Computed values

compound & symmetry & case & method & remark & result & experiment \\
\hline
NiPd₂PtSi₂ & P4̄m2 & - & GGA-PBEsol & - & density of states within about 0.4 eV of the Fermi level 0.414 states/eV per atom & - \\
CoAl (cobalt aluminide) & P3̄m1 & - & DFT-LDA & - & density of states within about 0.4 eV of the Fermi level 0.858 states/eV per atom; spin polarisation near the Fermi level -47.42 %; largest spin moment on one atom 1.812 μB & - \\
bunsenite (nickel oxide) & - & - & DFT-LDA & - & density of states within about 0.4 eV of the Fermi level 1.119 states/eV per atom; largest spin moment on one atom 0.000 μB & ordered moment = 2 μB (rock salt, for Ni) \\
Al₆NbTi & Cmmm & vanadium substitutional on Nb, 1 in 4 & GGA-PBEsol & - & density of states within about 0.4 eV of the Fermi level 0.340 states/eV per atom & - \\
TaMoS4 & P-6m2 & As substituting for S (next to 3 Ta), 25% As & PBE+D3(BJ) & - & density of states within about 0.4 eV of the Fermi level 0.276 states/eV per atom & - \\
NbHfO₄ & Pmmn & - & GGA-PBE & doubtful & density of states within about 0.4 eV of the Fermi level 0.514 states/eV per atom & - \\
Ga₄In₂PSb₅ & Pm & Cd substitutional on In (next to 4 Sb), 1 in 4 & r²SCAN & - & density of states within about 0.4 eV of the Fermi level 0.144 states/eV per atom & - \\
TiTaWN3 & P3m1 & neutral N vacancy (next to 3 Ta and 3 W), 24-atom cell & r²SCAN & - & density of states within about 0.4 eV of the Fermi level 0.456 states/eV per atom & - \\